DFT results

| Formula | Space group | System | Functional | Result |
|---|---|---|---|---|
| AuSi2 (gold silicide) | Pbca | +1.5% [100]/[001] shear strain | r²SCAN | average nearest-neighbor distance ⟨d_NN⟩ 2.391 Å; shortest center-to-vertex distance in the Au coordination polyhedron 2.473 Å; longest Au–X distance (X = first-shell neighbor) 2.567 Å |
| intermetallic Au3Cu | Pmmn | ε_biax = +1.6% in the (001) plane, all other strains zero | r²SCAN | average nearest-neighbor distance ⟨d_NN⟩ 2.813 Å; shortest center-to-vertex distance in the Cu coordination polyhedron 2.830 Å; longest Cu–X distance (X = first-shell neighbor) 2.903 Å |
| Pd6Pt | C2/m | on the lattice of Rh6Pt | r²SCAN | average nearest-neighbor distance ⟨d_NN⟩ 2.694 Å; average nearest-neighbor distance at the 12-coordinate Pd site 2.701 Å |
| Rb2HgSnSe4 (rubidium mercury tin selenide) | I-42m | keeping the K2HgSnSe4 lattice | PBEsol | average nearest-neighbor distance ⟨d_NN⟩ 2.780 Å; average nearest-neighbor distance at the 10-coordinate Rb site 3.448 Å |